| compound | symmetry | functional | remark | formation energy [eV per atom] |
|---|---|---|---|---|
| orthorhombic Cu2SiSe3 | Cmc21 | DFT-r2SCAN | - | -0.3 |
| B3Sb2P | Cmc21 | PET-OMat-S+D3(BJ) (machine-learned potential) | - | 0.1 |
| cubic IrAl2 | Fm-3m | DFT-HSE06 | doubtful: it includes the strain energy of another functional's geometry | -0.8 |
| monoclinic NaAl2S3I | Cm | DFT-PBEsol | - | -1.1 |
| La2CuC | Immm | MACE-MPA-0 (machine-learned potential) | - | -0.1 |
| HfZr3C4 | Cmmm | r2SCAN+D3(BJ) | - | -1.1 |
| Ti4AuC2Sb | P-6m2 | BLYP | doubtful: it includes the strain energy of another functional's geometry | -0.7 |
| tetragonal MgLa2Y | P4mm | DFT-r2SCAN | - | 0.0 |
| monoclinic Sr6Te2S3Se | C2 | DFT-PBEsol | - | -2.0 |
| hexagonal TiRuGa | P-62m | DFT-PBEsol | - | -0.6 |
| Y2SeS | R3m | DFT-r2SCAN | - | -2.2 |
| Ti2InC | R3m | DFT (LDA) | doubtful: it includes the strain energy of another functional's geometry | -0.7 |
| monoclinic Be2Si2BiSb3 | C2 | rev-vdW-DF2 | doubtful: it includes the strain energy of another functional's geometry | 0.2 |
| tetragonal NbRu3 | I4/mmm | SevenNet-0 (machine-learned potential) | - | -0.1 |
| trigonal SrOs2O6 | P-31m | DFT-HSE06 | - | -1.3 |
| orthorhombic Rb4AuCl3 | Cmmm | DFT-PBEsol | - | -1.5 |